Within MACE-MPA-0+D3(BJ) (machine-learned potential), CsNa2AsO4 (space group I-42m) is found to have an average volume per atom of 16.9 A^3/atom. W2Co2NiRh (space group C2) (-0.8% biaxial strain in the (001) plane) was studied in PET-OMAD-S (machine-learned potential), where its average volume per atom equals 12.4 A^3/atom.